Calculated properties

bare Mo(110) surface, reaction C11H19O2* + H2 → Hthd + H* at a full inhibitor layer of 2,2,6,6-tetramethyl-3,5-heptanedione (enol) (bound by Hthd → C11H19O2* + ½ H2; 1.3 per nm²), 1.54 nm² cell | optB88-vdW//r2SCAN+rVV10 (remark: r2SCAN+rVV10 missed its lab check on layers' densities and losses) | energy change of reaction from isolated reactants to adsorbed products: 0.30 eV | overall reaction energy, separated reactants to separated products: 2.92 eV | by-product desorption energy: 2.62 eV
disordered RuO2 layer on Ru(0001), with 3.8 OH per nm² (a model of ruthenium's native oxide), reaction HfCpCl3 → Hf(C5H5)Cl2* + Cl* (HfCpCl3 = trichloro(cyclopentadienyl)hafnium), 1.57 nm² cell | optB88-vdW//r2SCAN+rVV10 (remark: not checked against measurements; its electronic state is in doubt; one patch of a glass that a learned potential made) | annealed-surface reaction energy, separated reactants to adsorbed products: -2.14 eV
amorphous MoO3 with 4.1 OH per nm² (a model of molybdenum's native oxide), carrying the product of O-H* + Mo(NtBu)2(NMe2)2 → O-Mo(NtBu)2(NMe2)* + HNMe2, reaction Mo(NtBu)2(NMe2)* + H2 → MoH(NtBu)2* + HNMe2, 1.46 nm² cell | HSE06-D3(BJ)//r2SCAN+rVV10 (remark: not checked against measurements; one patch of a glass that a learned potential made) | overall reaction energy, separated reactants to separated products: 0.58 eV
Si0.5Ge0.5(100)-(2×1), with one H on each dimer atom, reaction Si-H* + HfCp(NMe2)3 → Si-NMe2* + HfH(C5H5)(NMe2)2 (HfCp(NMe2)3 = (cyclopentadienyl)tris(dimethylamido)hafnium), 1.22 nm² cell | r2SCAN+rVV10 (remark: not checked against measurements; one random arrangement of the alloy) | energy change of reaction from isolated reactants to adsorbed products: -0.19 eV | overall reaction energy, separated reactants to separated products: 0.29 eV | by-product desorption energy: 0.49 eV